Calculations on an O atom (bonded to 1 Ga and 3 Zn; 3.34 Å from the defect) at interstitial H (charge -1; as a hydroxyl; nearest metals Zn at 2.5 Å, Zn at 2.5 Å, Zn at 2.8 Å, Zn at 2.9 Å and Ga at 3.0 Å) in amorphous gallium zinc oxide with an atomic Ga:Zn ratio of 1:5 with HSE06 on r2SCAN geometries (remark: such values missed their lab check; a learned potential made the glass; metals trap two of the electrons, and in HSE06 such forms are almost never as stable as charge +1; includes a lasting rearrangement of the glass) yield a C_Q(¹⁷O) of 3.55 MHz. With RPBE on r2SCAN geometries, we obtain for an osmium substitutional on nickel in intermetallic Ni2Al3 (No. 164) (remark: not checked against measurements) an Os impurity formation energy, referenced to bulk Os and bulk Ni of 0.93 eV. Calculations on the reaction chd* → cyclo[CH2CHCHCHCHCH]* + H* on Mo(110) precovered with 1.1 PhMe per nm² (1.75 nm² cell, chd: 1,3-cyclohexadiene) with harmonic transition-state theory on RPBE//rev-vdW-DF2 (remark: any barrier to entering the layer is left out; may be too fast, as any rise to the separated fragments isn't counted) yield a log10 of the probability of reaction per impinging gas molecule at 300 °C, provided the layer does not block it of 0.0. Calculations on Cd dissolved in TiSi (titanium silicide) (No. 62) (rich limits set by the pure elements or spontaneous vacancies, ignoring other compounds) with RPBE on r2SCAN geometries (remark: the same calculation in r2SCAN missed its lab check; this route is in doubt) yield an equilibrium activation energy Q for diffusion via Si vacancies in the Ti-rich limit, measured from its lowest-energy site of 3.85 eV and an activation energy for Si-vacancy-mediated diffusion at equilibrium under Si-rich conditions, referenced to the most stable site of 5.70 eV. With optB88-vdW//rev-vdW-DF2, we obtain for the dissociative step C2H2* → 2 CH* on the Si-terminated Mo3Si(110) slab precovered to 11.8 N nm⁻² (1.35 nm² cell) (remark: the same calculation in rev-vdW-DF2 missed its lab check on clean surfaces' barriers; the layer has a lower arrangement that the search missed; the surface itself rearranges; the layer rearranges into a lower form than its reference; may include a further rebuilding of the surface) a ΔETS relative to the clean surface (gas-phase reference for both) of 0.29 eV. With ωB97X-D3(BJ), we obtain for the reactant complex of the gas-phase ligand exchange MoBr4 + SiH2Cl2 → MoHBr3 + SiHBrCl2 (triplet) a ΔS(298 K, 1 bar) relative to separated reactants of -149.2 J/(mol K), a Mo···Cl separation in the additional bonding contact between the reactants of 2.72 angstrom, a bond order (Mayer) of the additional Mo···Cl bonding interaction between the reactants of 0.33, a net charge of the first reactant fragment from Hirshfeld population analysis of -0.12 e and an integrated spin density on the atoms of reactant 1 of 1.98. Calculations on Co on Si's site in GeSi3 (P-4m2) (an ordered alloy, on the 1c site with 4 Si neighbours at a mean 2.36 Å) with DD-RSH-CAM (remark: this method missed its lab check on levels) yield a classical electron capture barrier for charge state 0 of 0.41 eV. Calculations on Sb on Zn's site in ZnTe (F-43m) (net spin 0 μB at charge +1 and 1 μB at charge 0) with HSE06 (remark: one vibration describes it poorly; such values missed their lab check) yield a SHR in charge state +1, from the geometry of charge state 0 of 71, an effective mode energy in charge state +1, one-dimensional +1/0 configuration coordinate of 9 meV, a SHR in charge state 0, from the geometry of charge state +1 of 120 and an effective mode energy in charge state 0, one-dimensional +1/0 configuration coordinate of 6 meV. With HSE06 ΔSCF on r2SCAN geometries, we obtain for a magnesium substitutional on gallium neighboring a sulfur substitutional on arsenic in zinc-blende GaAs (No. 216) (charge 0, atom: S with 3 Ga at 2.45 Å and 1 Mg at 2.49 Å, part of the defect) (remark: such values missed their lab check, which had only other elements; one k-point can split like atoms by about 0.3 eV) a S 2p core-level shift with respect to S_As in the +1 charge state of -0.39 eV. With optB86b-vdW on r2SCAN geometries, we obtain for a titanium substitutional on zirconium in ZrC (zirconium carbide) (No. 225) (rich limits set by the pure elements or spontaneous vacancies, ignoring other compounds) (remark: not checked against measurements) a dissolution energy of Ti from bulk Ti (Zr-rich) of -0.20 eV and a dissolution energy of Ti from bulk Ti (C-rich) of -1.39 eV. With HSE06-D3(BJ)//r2SCAN+rVV10, we obtain for the etch step (*N)3SiF + CH3F(g) → (*N)2SiF2 + *N(CH3) (CH3F breaking the Si-N back bond) on amorphous Si3N4 surface with 4.3 F/nm² and 4.3 NH/nm² (at the Si that starts bonded to F at 1.58, N at 1.73, N at 1.77 and N at 1.80 Å, whose 1.80 Å bond breaks, 1.16 nm² cell) (remark: not checked against measurements; its edge-sharing tetrahedra may be unusually reactive; one patch of a glass that a learned potential made; one site of one small amorphous model; the surface is metastable, as it has a lower form) an E_rxn (product minus isolated reactants) of -1.11 eV. Calculations on TaI5 on the Al-terminated (110) surface of Al3Ta precovered with 17.2 H/nm² (1.4 nm² cell) with rev-vdW-DF2 (remark: this method missed its lab check on clean surfaces; the surface itself rearranges; it may split as it lands; the search may have missed a lower arrangement of the layer; may include a further rebuilding of the surface) yield an adsorption energy E_ads (negative = bound) of -1.90 eV. With HSE06, we obtain for interstitial Rh in monoclinic HfO2 (P21/c) (charge +2, spin 1/2, about Ci symmetry, nucleus: Rh with 4 O at 2.00 to 2.01 Å and 2 Hf at 2.57 Å, part of the defect and with the most spin) (remark: transition-metal guests' couplings missed their lab check; the orbital term is left out, and may be large) a Fermi contact hyperfine coupling of ¹⁰³Rh of -101 MHz and an anisotropic ¹⁰³Rh hyperfine constant b (A∥ = a + 2b) of -19.3 MHz. Calculations on a surface Si atom (bonded to 3 Si, and to Al of the adsorbate; 1.0 Å below the adsorbate-free surface's top heavy atom; one of 2 alike) beside reacted AlMe3 (split into C2H6Al (on Si) and CH3 (on Si)) on clean Si(111)-(2×2) adatom–rest-atom surface (coverage 0.65 per nm²) with r2SCAN on r2SCAN+rVV10 geometries (remark: the real surface's full reconstruction is left out; other products may be lower) yield a ground-state QTAIM charge of Si of -0.27 e and a Bader charge on core-ionised Si, counting the hole's positive charge of -1.39 e. Calculations on a surface Si atom (bonded to 2 O and C, and to O of the adsorbate; 0.1 Å below the adsorbate-free surface's top heavy atom) beside intact adsorbed OH on amorphous SiO2 with 4.1 Si-CH3 per nm² (coverage 0.69 per nm²) with r2SCAN ΔSCF on r2SCAN+rVV10 geometries (remark: its lab check passed, but had no case like this; one small patch, and a learned potential made the glass; at best metastable, as a reacted form is lower; a bond of the surface opens) yield a BE(Si 2p3/2) relative to E_vac of the surface prior to adsorption (single-line experimental calibration) of 107.18 eV, a Si 2p3/2 chemical shift referenced to the substrate's own Si 2p3/2 line of -0.91 eV, a Si 2p3/2 BE shift from the substrate line (initial-state part only) of -1.02 eV and a relaxation contribution to the Si 2p3/2 chemical shift with respect to the substrate peak of 0.11 eV. With PBEsol on r2SCAN geometries, we obtain for manganese diffusion via vacancies in intermetallic AuAl2 (No. 225) (on Al's site, paired with a vacancy of Al) (remark: not checked against measurements) a vacancy–solute binding energy, positive for attraction of 0.02 eV.